DFT results

Crystal, System, Method, Ge-N distance (bond to the leaving group) [Å]
second intermediate in the aqueous cleavage of the Ge-N bond of GeF3-NH2 (a cluster model of the oxidised surface of a nitride of Ge) by HF, "3 further explicit waters, etchant at 1 mol/L, associative path; at this point: adduct", B3LYP-D4/C-PCM, 1.923